Simulation summary

* tetragonal Hf₄RhZn (space group No. 123): r2SCAN states at Fermi level with spin-orbit coupling 0.55 per eV per atom, cohesive energy with spin-orbit coupling 5.57 eV/atom